DFT results

Crystal, Space group, System, Method, Remark, Isotropic ²⁵Mg hyperfine coupling a [MHz], Axial ²⁵Mg hyperfine coupling b (A∥ = a + 2b) [MHz]
MgO (magnesium oxide), -, "defect pair of substitutional nitrogen on the oxygen site and substitutional gallium on the magnesium site, charge -1, spin 1/2, about C4v symmetry, nucleus: Mg with 6 O at 1.97 to 2.12 Å, 4.46 Å from the atom with the most spin", hybrid DFT (HSE06), this charge is never the stable one; the isotropic part lacks core polarization, -9.63, -0.42
InGaZnO4 (indium gallium zinc oxide), "P2/m, No. 10", "defect pair of substitutional tungsten on the indium site and substitutional magnesium on the zinc site, Ga and Zn ordered in rows, charge +1, spin 1, on the In site with 6 O at a mean 2.19 Å, about C1 symmetry, nucleus: Mg with 5 O at 1.96 to 2.21 Å, part of the defect, 3.57 Å from the atom with the most spin", PBEsol on HSE06 geometries, sensitive to the k-mesh; the isotropic part lacks core polarization, -0.18, -0.10